First-principles data

Crystal	Symmetry	Case	Functional	Bulk elastic modulus [GPa]
Rh3Ag2	R-3m	-	SevenNet-l3i5 (machine-learned potential)	162
Br2Sn	P-3m1, #164	-	DFT-LDA	19
ErS2Tl	P63/mmc, #194	-	PET-OMat-S (machine-learned potential)	46
Ca3Ag3BiP2	P-6	-	DFT-LDA	74
ordered Hf0.5Zr0.5Fe2	F-43m, #216	in the unit cell of HfFe4Pd	DFT (PBEsol)	194
FeNi3V2	P4/mmm, #123	-	DFT (PBEsol)	221
CaI2	Pnma, #62	-	DFT (PBEsol)	12
AlBa4Zn2	R-3m, #166	-	DFT (PBEsol)	17
Al6AsNP4	P3m1, #156	-	MACE-MPA-0 (machine-learned potential)	94
Cl6CsP	F-43m, #216	-	DFT (r2SCAN)	6
AgCu2Mg4Rh	R-3m, #166	-	SevenNet-0 (machine-learned potential)	77
CaHfS3	R-3, #148	-	MACE-MPA-0 (machine-learned potential)	60